First-principles data

Within GGA-PBEsol, a neutral magnesium vacancy defect (Vac_Mg) in MgCdZn₂Te₄ (space group R3m, #160) (32-atom cell) (remark: doubtful) is found to have a net spin moment of the cell of 0.351 μB and a largest spin moment on one atom of 0.050 μB.

Within GGA-PBEsol, substitutional silicon on the nitrogen site (Si_N) in In₆NP₅ (space group P3m1, #156) (1 in 4) (remark: doubtful: the moment doesn't fit the electron count, so bands are partly filled on this k-mesh) is found to have a net spin moment of the cell of 0.640 μB and a largest spin moment on one atom of 0.142 μB.

Within r²SCAN, a neutral aluminum vacancy defect (Vac_Al) (site 5 of 8) in Al₈PAs₃Sb₄ (space group Pm, #6) (32-atom cell) (remark: doubtful: the moment doesn't fit the electron count, so bands are partly filled on this k-mesh) is found to have a net spin moment of the cell of 1.22 μB and a largest spin moment on one atom of 0.205 μB.

Within GGA-PBEsol, Lu substituting for Ag in AgAlTe2 (space group I-42d) (1 in 10) (remark: doubtful) is found to have a net spin moment of the cell of 0.752 μB and a largest spin moment on one atom of 0.196 μB.

Cu substituting for Ta in Ca2Ta2O7 (space group Fd-3m) (1 in 8) was studied in r²SCAN (remark: doubtful: the moment doesn't fit the electron count, so bands are partly filled on this k-mesh), where its net spin moment of the cell equals 0.667 μB and its largest spin moment on one atom equals 0.225 μB.

Within PBEsol+SOC, substitutional iron on the zinc site (Fe_Zn) in Ag₂ZnI₄ (space group Pmn2₁, #31) (1 in 4) is found to have a net spin moment of the cell of 3.988 μB, a largest spin moment on one atom of 3.273 μB and a largest orbital moment on one atom, in size of 0.136 μB.

Within GGA-PBEsol, substitutional tellurium on the bromine site (Te_Br) in CsTlBr₂ (space group R3̄m, #166) (1 in 14) is found to have a net spin moment of the cell of 1 μB and a largest spin moment on one atom of 0.452 μB.

Within WC, Lu substituting for Sr in rock-salt SrO (space group Fm-3m) (1 in 16) (remark: doubtful: the moment doesn't fit the electron count, so bands are partly filled on this k-mesh) is found to have a net spin moment of the cell of 0.778 μB and a largest spin moment on one atom of 0.059 μB.

Within r2SCAN+rVV10, substitutional silicon on the gallium site (Si_Ga) in Co₇Ga (space group Fm3̄m, #225) (1 in 4) (remark: doubtful) is found to have a net spin moment of the cell of 46.78 μB.

Cd substituting for Si (site 2 of 2) in SiO2 (space group Ibam) (16.7% Cd) was studied in r²SCAN, where its net spin moment of the cell equals 2 μB and its largest spin moment on one atom equals 0.597 μB.

Substitutional platinum on the gold site (Pt_Au) (site 1 of 3) in ScAu₃O₆ (space group P1̄, #2) (1 in 9) was studied in TM, where its net spin moment of the cell equals 0.999 μB and its largest spin moment on one atom equals 0.455 μB.

Within GGA-PBEsol, substitutional iron on the mercury site (Fe_Hg) in wurtz-stannite Cu₂HgSiS₄ (1 in 4) is found to have a net spin moment of the cell of 4 μB and a largest spin moment on one atom of 3.034 μB.

Within B3LYP, substitutional copper on the zinc site (Cu_Zn) in MgHgZn₂Se₄ (space group I4̄2m, #121) (1 in 8) (remark: doubtful) is found to have a net spin moment of the cell of 0.999 μB and a largest spin moment on one atom of 0.250 μB.

Within r²SCAN, substitutional barium on the potassium site (Ba_K) in vacancy-ordered double perovskite K₂TiCl₆ (1 in 8) is found to have a net spin moment of the cell of 1 μB and a largest spin moment on one atom of 0.236 μB.

Within rVV10, substitutional phosphorus on the selenium site (P_Se) in Ag₂Bi₂O₂SSe (space group P4mm, #99) (1 in 4) (remark: doubtful) is found to have a net spin moment of the cell of 0.333 μB and a largest spin moment on one atom of 0.119 μB.

A neutral hydrogen vacancy defect (Vac_H) in LiF₂H (space group R3̄m, #166) (32-atom cell) was studied in GGA-PBEsol, where its net spin moment of the cell equals 1 μB and its largest spin moment on one atom equals 0.460 μB.

Bi substituting for Zr in ZrGe2O6 (space group C2/c) (1 in 4) was studied in r²SCAN, where its net spin moment of the cell equals 1 μB and its largest spin moment on one atom equals 0.183 μB.

Within vdW-DF-cx, substitutional titanium on the bismuth site (Ti_Bi) in Bi₂Si₃O₉ (space group P6₃/m, #176) (1 in 4) is found to have a net spin moment of the cell of 1 μB and a largest spin moment on one atom of 0.887 μB.

Substitutional niobium on the hafnium site (Nb_Hf) in MnHfF₆ (space group Fm3̄m, #225) (1 in 4) was studied in DFT-LDA (remark: doubtful), where its net spin moment of the cell equals 19 μB and its largest spin moment on one atom equals 4.449 μB.

Within r²SCAN, substitutional phosphorus on the oxygen site (P_O) (site 1 of 3) in Mg₃V₂O₈ (space group Cmce, #64) (1 in 16) is found to have a net spin moment of the cell of 1 μB and a largest spin moment on one atom of 0.407 μB.

Substitutional tantalum on the zirconium site (Ta_Zr) (next to 4 S and 2 Se) in ZrSSe (space group Pm, #6) (1 in 8) was studied in GGA-PBEsol (remark: doubtful: the moment doesn't fit the electron count, so bands are partly filled on this k-mesh), where its net spin moment of the cell equals 0.630 μB and its largest spin moment on one atom equals 0.329 μB.

A neutral Si vacancy (site 3 of 5) in Ge4Si7C (space group R3) (24-atom cell) was studied in DFT-LDA (remark: doubtful: the moment doesn't fit the electron count, so bands are partly filled on this k-mesh), where its net spin moment of the cell equals 0.509 μB and its largest spin moment on one atom equals 0.260 μB.

Sn substituting for B in CuBC4N4 (space group P-43m) (1 in 4) was studied in r²SCAN, where its net spin moment of the cell equals 1 μB and its largest spin moment on one atom equals 0.039 μB.

A neutral H interstitial in NaMgCuF6 (space group P312) (27-atom cell) was studied in MVS, where its net spin moment of the cell equals 5 μB and its largest spin moment on one atom equals 1.164 μB.

Within r²SCAN, a neutral B vacancy in Fe2PdAl2B2 (space group Cmmm) (35-atom cell) (remark: doubtful) is found to have a net spin moment of the cell of 12.45 μB.

Within GGA-PBEsol, neutral interstitial potassium (Kᵢ) in Cs₂KInBr₄ (space group P2/m, #10) (32-atom cell) is found to have a net spin moment of the cell of 1 μB and a largest spin moment on one atom of 0.116 μB.

Within BLYP, neutral lithium at an interstitial site (Liᵢ) in KB₂SbO₆ (space group R3̄, #148) (40-atom cell) is found to have a net spin moment of the cell of 0.998 μB and a largest spin moment on one atom of 0.253 μB.

A neutral magnesium vacancy defect (Vac_Mg) in Mg₂InAl₃O₈ (space group C2/m, #12) (28-atom cell) was studied in r²SCAN, where its net spin moment of the cell equals 2 μB and its largest spin moment on one atom equals 0.449 μB.

Substitutional bromine on the oxygen site (Br_O) in HfGeO₄ (space group I4₁/a, #88) (1 in 16) was studied in BEEF-vdW, where its net spin moment of the cell equals 1 μB and its largest spin moment on one atom equals 0.305 μB.

Within GGA-PBEsol, a neutral scandium vacancy defect (Vac_Sc) in ordered Sc₀.₂Al₀.₈N (space group I4̄m2, #119) (50-atom cell) is found to have a net spin moment of the cell of 3 μB and a largest spin moment on one atom of 0.476 μB.

Within GGA-PBEsol, substitutional iron on the nickel site (Fe_Ni) (next to 6 Al, 2 Cu and 6 Ni) in Ni₆CuAl₅ (space group Immm, #71) (16.7% Fe) (remark: doubtful) is found to have a net spin moment of the cell of 0.345 μB and a largest spin moment on one atom of 0.346 μB.

Substitutional magnesium on the silicon site (Mg_Si) in CoNiSi (space group Pnma, #62) (1 in 8) was studied in HSE (remark: doubtful), where its net spin moment of the cell equals 11.74 μB and its largest spin moment on one atom equals 1.589 μB.